DFT results

SnGeC3 in Cm; LDA; density of states within about 0.2 eV of the Fermi level: 0.057 states/eV per atom
AgCuPdIn in F-43m, cubic; PBEsol; density of states within about 0.2 eV of the Fermi level: 0.328 states/eV per atom; mean Fermi velocity: 11.11 10⁵ m/s; elastic constant C11: 134.7 GPa; elastic constant C12: 138.8 GPa; elastic constant C44: 66.19 GPa